Computed values

Co diffusion along the coincidence interface between Ru (0001) and the N-terminated (111) face of TiN (commensurate 16:13 interface supercell, rotated 13.9°, TiN strained 0.3%/0.3%) was studied in PBEsol (remark: the same calculation in r2SCAN missed its lab check; an idealized interface), where its energy barrier for migration along [2-1-10] of the pair formed by Co on a Ru site and a Ru vacancy equals 2.18 eV, its energy barrier for migration along [01-10] of the pair formed by Co on a Ru site and a Ru vacancy equals 2.18 eV, its migration energy of the Co interstitial or interstitialcy along [2-1-10] equals 2.31 eV and its migration energy of the Co interstitial or interstitialcy along [01-10] equals 2.31 eV.